{"formula": "Zn₃Cd₃MgTe₇", "sg": "R3m", "xc": "DFT-PBEsol", "minimum optical phonon frequency ω_min at the Γ point (imaginary modes negative) [cm^-1]": 17.48}
{"formula": "InNi₃", "sg": "Pm3̄m", "case": "uniaxial [001] strain of +1.2%", "xc": "DFT-HSE06", "minimum optical phonon frequency ω_min at the Γ point (imaginary modes negative) [cm^-1]": 143.8}